Calculated properties

hexagonal YMg$_2$Cu$_9$ in P6$_3$/mmc, r2SCAN lattice parameters and atomic positions | r2SCAN + Boltzmann transport with a constant mean free path (remark: this method missed its lab check; the bands' parts of the mean Hall coefficient nearly cancel, so unequal scattering could change even its sign; so anisotropic that a polycrystal's value can lie far from the mean) | Hall carrier concentration n$_H$ at 295 K (from the magnitude of the mean R$_H$): 8.13 ×10²² cm⁻³ | Hall mobility per nm of mean free path at 295 K: 0.585 cm²/Vs